Computed values

The band of the rock of CH3 bonded to C (mixed with the C-C stretch of CH3 bonded to C; rock of CH3 bonded to N; the 2nd highest in wavenumber of 4 such; 4 modes per cell) at the reacting site after the step Si-H* + Hf(NEtMe)4 → Si-Hf(NEtMe)3* + HNEtMe on hydrogen-terminated silicon (100)-(2×1) with one hydrogen atom at each end of every dimer (1.2 nm² cell) was studied in r2SCAN+rVV10 (remark: the product may have lower forms), where its minimum harmonic wavenumber among the band's modes equals 1071 cm-1, its max. harmonic freq. in the band equals 1097 cm-1, its harmonic wavenumber for polarization perpendicular to the surface equals 1083 cm-1 and its harmonic vibrational frequency (E ∥ surface) equals 1075 cm-1.